Computed values

Mg monomer at a close-packed step on Ta(110); RPBE (remark: the same calculation in r2SCAN+rVV10 missed its lab check on metal adatoms); adsorption energy at the step's foot, from the free atom (negative if bound) -2.032 eV
isolated Ir adatom at the A-type step (square microfacet) of Hf(0001); r²SCAN+rVV10 (remark: this method missed its lab check on metal adatoms; the program warned about an electronic state; the slab's magnetism may be an artefact); adsorption energy at the step's foot, from the free atom (negative if bound) -9.452 eV
a single Hf adatom at an A step (with a square microfacet) of Al(111); PBEsol (remark: the same calculation in r2SCAN+rVV10 missed its lab check on metal adatoms; the adatom is metastable, as it's lower once it enters or rearranges the surface); adsorption energy at the step's foot, from the free atom (negative if bound) -5.878 eV
a single Sn adatom at an A step (with a square microfacet) of Co(0001); RPBE (remark: the same calculation in r2SCAN+rVV10 missed its lab check on metal adatoms); adsorption energy at the step's foot, from the free atom (negative if bound) -4.039 eV
individual Fe adatom at the Zn(0001) B-step with triangular microfacets; PBEsol (remark: the same calculation in r2SCAN+rVV10 missed its lab check on metal adatoms; the adatom is metastable, as it's lower once it enters or rearranges the surface); adsorption energy at the step's foot, from the free atom (negative if bound) -3.909 eV
Au monomer at a close-packed step on Ir(100); r²SCAN+rVV10 (remark: this method missed its lab check on metal adatoms); adsorption energy at the step's foot, from the free atom (negative if bound) -4.311 eV
isolated Sb adatom at the A-type step (square microfacet) of Re(0001); r²SCAN+rVV10 (remark: not checked against measurements); adsorption energy at the step's foot, from the free atom (negative if bound) -5.566 eV
Al monomer at a close-packed step on Pt(100); r²SCAN+rVV10 (remark: this method missed its lab check on metal adatoms; the program warned about an electronic state); adsorption energy at the step's foot, from the free atom (negative if bound) -6.464 eV
individual Zr adatom at the Rh(111) B-step with triangular microfacets; RPBE (remark: the same calculation in r2SCAN+rVV10 missed its lab check on metal adatoms); adsorption energy at the step's foot, from the free atom (negative if bound) -7.590 eV
individual Sb adatom at the Ti(0001) B-step with triangular microfacets; RPBE (remark: not checked against measurements); adsorption energy at the step's foot, from the free atom (negative if bound) -4.529 eV
individual Ag adatom at the Mg(0001) B-step with triangular microfacets; PBEsol (remark: the same calculation in r2SCAN+rVV10 missed its lab check on metal adatoms; the adatom is metastable, as it's lower once it enters or rearranges the surface); adsorption energy at the step's foot, from the free atom (negative if bound) -3.097 eV
a single In adatom at a close-packed step of Nb(110); RPBE (remark: the same calculation in r2SCAN+rVV10 missed its lab check on metal adatoms; the slab's magnetism may be an artefact); adsorption energy at the step's foot, from the free atom (negative if bound) -2.982 eV